First-principles data

Within HSE06 hybrid DFT, BeZn$_{4}$S$_{5}$ [I$\bar{4}$m2] is found to have a θ$_{D}$ from elastic constants of 399.4 K. Within DFT (PBEsol), LiCuAl$_{2}$S$_{4}$ [I$\bar{4}$] is found to have a θ$_{D}$ from elastic constants of 398.1 K. Within SevenNet-l3i5 (machine-learned potential), Li$_{2}$SiS$_{3}$ [Cc] is found to have a θ$_{D}$ from elastic constants of 346.1 K. copper germanium selenide (Cu$_{2}$GeSe$_{3}$) [Cmc2$_{1}$] was studied in PET-MAD-S 1.6 (machine-learned potential), where its θ$_{D}$ from elastic constants equals 255.1 K. As measured, Cu2GeSe3 (tetragonal) has a Debye temperature of 168 K (300 K). Within DFT (PBEsol), Rb2SrCd2O4 [C2/m] is found to have a θ$_{D}$ from elastic constants of 269.1 K. TiIn3 [I4/mmm] was studied in DFT (PBEsol), where its θ$_{D}$ from elastic constants equals 295.8 K. Within DFT (PBEsol), SrGaAlS$_{4}$ [P4/nbm] is found to have a θ$_{D}$ from elastic constants of 315.5 K. Cs$_{3}$TlCl$_{4}$ [I4/mmm] was studied in DFT (PBEsol), where its θ$_{D}$ from elastic constants equals 128.9 K. InAlBSb$_{3}$ [Cm] was studied in PET-OMAD-S (machine-learned potential), where its θ$_{D}$ from elastic constants equals 250.8 K. Within DFT (PBEsol), Rb$_{4}$RhO$_{4}$ [C2/m] is found to have a θ$_{D}$ from elastic constants of 216.9 K. Within DFT (PBEsol), BaMgHfSe$_{4}$ [P4/nbm] is found to have a θ$_{D}$ from elastic constants of 164.3 K. Mg$_{4}$CdTe$_{5}$ [R3m] was studied in DFT (PBEsol), where its θ$_{D}$ from elastic constants equals 176.3 K. Within DFT (PBEsol), Hf$_{3}$WN$_{4}$ [Cmmm] is found to have a θ$_{D}$ from elastic constants of 504.3 K. MgPb$_{4}$Se$_{4}$S [Immm] was studied in PET-MAD-S 1.6 (machine-learned potential), where its θ$_{D}$ from elastic constants equals 200.9 K. Within DFT (PBEsol), TaAl [P63/mmc] is found to have a θ$_{D}$ from elastic constants of 399.9 K. GaAlSb$_{2}$ [C2/m] was studied in DFT (PBEsol), where its θ$_{D}$ from elastic constants equals 258.1 K.